We ran r2SCAN+rVV10 on the point defect Sb_W in hexagonal WMoS2Se2 [P-6m2, No. 187] (substitution level 1/4) (remark: doubtful) and found that its net spin magnetic moment per cell is 0.127 μ_B and its maximum site-projected spin moment is 0.022 μ_B. When the point defect S_Te (next to 3 Bi) in a sheet of GeBi2Te4 (substitution level 1/16) is calculated with r2SCAN (remark: doubtful: it includes the strain energy of another functional's geometry), the ΔE_sub is -0.12 eV.